Simulation summary

Q: What does HSE06 give for GaTlF6 [R-3] (remark: doubtful)?
A: The hole mass (harmonic mean over directions) is 2.812 m_e.

Q: What does N12 give for SrPbMgH6 [P3m1]?
A: The elastic Debye temperature is 363.7 K.

Q: What does HSE06 give for Ta2W5 [R-3m]?
A: The density of states within about 0.2 eV of the Fermi level is 0.318 states/eV per atom, the shear modulus (Hill average) is 126.8 GPa, the Young's modulus (Hill average) is 331.9 GPa, the elastic constant C11 is 465.4 GPa, the elastic constant C12 is 199.5 GPa and the elastic constant C13 is 218.4 GPa.

Task: estimate the mTASK result for SrMg2Ir4Si4 [I-42m].
Answer: density of states within about 0.4 eV of the Fermi level 0.342 states/eV per atom

Task: estimate the r²SCAN result for Rh4CoNiAl6 [C2/m].
Answer: density 7.525 g/cm³, mean distance to the nearest neighbour 2.511 Å, lattice constant a 8.273 Å, lattice constant b 5.954 Å, lattice constant c 6.530 Å and β of the conventional cell 108.5 °

Q: What does HSE06 give for Ca2MoO5 [C2] ((001) plane strained biaxially by -0.75%)?
A: The longest distance from Ca to its first shell of neighbours is 2.630 Å and the strain normal to the (001) plane is 0.509 %.

Q: What does MVS give for L12 FePt3 [Pm-3m] (at p = 5 GPa) (remark: not the ground state)?
A: The density of states within about 0.2 eV of the Fermi level is 0.594 states/eV per atom, the mean Fermi velocity is 4.567 10⁵ m/s, the spin polarisation near the Fermi level is -55.07 % and the largest spin moment on one atom is 3.494 μB.
Measurements on FePt3 (Cu3Au type, Pm-3m) at ambient pressure find an ordered moment of 3.3 μB (for Fe, 0 K, saturation moment).

Task: estimate the PBEsol result for WC2 [R-3m].
Answer: elastic constant C13 275.5 GPa, elastic constant C33 710.5 GPa, elastic constant C44 32.84 GPa, Poisson's ratio (Hill average) 0.386, longitudinal speed of sound in a polycrystal 6.266 km/s and transverse speed of sound in a polycrystal 2.702 km/s